First-principles data

- Cu-Ni-Ta-Zr metallic glass (18 at.% Ni, 13 at.% Ta and 8 at.% Zr, balance Cu): r2SCAN (remark: a learned potential made the glass; the density missed its lab check) E 99.803 GPa, mean coordination by solid-angle shells 12.156, mean bond length by solid-angle shells 2.641 Å